Calculated properties

triclinic Si₃GeN₄SeO [P1, no. 1], P1 order with 54% unlike pairs; MACE-MPA-0 (machine-learned potential); energy difference ΔE with respect to the P1 arrangement having 46% dissimilar-atom pairs 55.83 meV atom⁻¹